Computed values

At the HSE level, the (101) surface of CaY2Zn2 (space group P4/mbm) (11.8 Å film) shows a work function of 3.04 eV.
According to GGA-PBEsol, the (010) surface of NbFeGe (space group Pnma) (7.6 Å film) has a work function of 4.61 eV.
According to r²SCAN, the (1 1 0) surface of Mg₅Zn (space group P4/mmm) (11.2 Å film) has a work function of 3.73 eV.
At the r²SCAN level, In incorporated on the Hg sublattice in a sheet of HgPF₆Br (25% In) (remark: doubtful) shows a work function of 7.53 eV.
According to HISS, a two-dimensional (2D) nanosheet of Nb₃WSe₈ (space group Cm) (1 layer) has a work function of 5.75 eV.
According to HSE03, the (1 0 0) surface of YPt₂Cu (space group I4/mmm) (8.2 Å film) has a work function of 3.58 eV.
At the r²SCAN level, the (11-20) surface of InSn₂Te₃ (space group P-3m1) (6.6 Å film) shows a work function of 4.50 eV.
At the DFT-LDA level, the (10-10) surface of Mg3PtAl3Ge2 (space group P-62m) (11.7 Å film) (remark: doubtful) shows a work function of 4.04 eV.
At the r²SCAN level, the (010) surface of Y2PdGe (space group Amm2) (5.8 Å film) shows a work function of 3.64 eV.
According to HSE, the (11-20) surface of Ta₂Nb₂CN (space group P3m1) (7.8 Å film) has a work function of 3.38 eV.
According to GGA-PBEsol, a (110)-oriented slab of Ti₄AgZn (about 8 Å thick) (remark: doubtful: the cells may be in different spin or electronic states, so their differences needn't come from the stated change) has a work function of 4.17 eV.
At the GAM level, the neutral Hf vacancy in a sheet of HfPtSe₂Te₂ (36-atom cell) shows a work function of 4.95 eV.